{"formula": "N4 W1 Y2", "sg": "Fd-3m", "xc": "DFT-r2SCAN", "D_calc [g/cm3]": 6.99, "crystal binding energy relative to isolated atoms [eV atom⁻¹]": 6.34}